Computed values

PBEsol ΔSCF on r2SCAN geometries gives C on Si's site next to interstitial Cu in α-quartz SiO2 [P3221] (charge +1, atom: C with 4 O at 1.36 to 1.45 Å, part of the defect) (remark: such values missed their lab check) a C 1s BE shift referenced to the carbon-on-silicon defect with charge 0 of 1.01 eV.